First-principles data

PBE0-D3(BJ) predicts that the gas-phase reaction ZnMe(NEtMe) → ZnMe(NHMe) + C2H4 (remark: not checked against measurements) has a single-step enthalpy barrier at 298 K of 256.2 kJ mol⁻¹ and a molar entropy of activation for one step at 298 K and 1 bar of 0 J/(mol K).
HSE predicts that free-standing monolayer SnSe (puckered) (remark: such values missed their lab check) has a VBM relative to the vacuum level of -4.77 eV.
r²SCAN gives Na on Hf's site in monoclinic HfO2 in P21/c (charge -3) a d(Na–O) for the 6th nearest O atom of 2.38 Å, a Na–O stretching force constant for the 6th nearest O atom of 0.6 eV/Å², a d(Na–O) for the 7th nearest O atom of 2.42 Å and a Na–O stretching force constant for the 7th nearest O atom of 0.2 eV/Å².
HSE06 on r²SCAN geometries predicts that the 3C polytype of SiC (F-43m) with gallium substituting for 3.7% of the carbon at a dopant density of 1.8×10²¹ cm⁻³ (periodic dopants in charge state q = 0, undoped lattice parameters from r2SCAN, w/o SOC) (remark: not checked against measurements; the valence band edge is ill-defined) has a calculated mean energy of the lowest minority-spin Ga p level in the gap (above the valence band edge) of 0.43 eV, a calculated bottom of the lowest minority-spin Ga p level in the gap (above the valence band edge) of 0.39 eV, a calculated top of the lowest minority-spin Ga p level in the gap (above the valence band edge) of 0.47 eV, a filling of the lowest minority-spin Ga p level in the gap of 100 % and a share on Ga of the lowest minority-spin Ga p level in the gap of 36 %.